K2BeAs2 (C2/c) was studied in HSEsol, where its net magnetization equals 0.00 Bohr magnetons per atom.

aluminum thorium fluoride (AlThF<sub>7</sub>) (#4) was studied in DFT-r2SCAN, where its volume equals 14.0 A^3/atom.

Within r2SCAN+rVV10, PdBrCl (#2) is found to have a mass density of 4.94 g cm⁻³ and an atomisation energy per atom of 2.93 eV per atom.

the Zr-Tl compound Zr<sub>3</sub>Tl (#223) was studied in DFT-r2SCAN, where its formation energy per atom equals -0.17 eV per atom.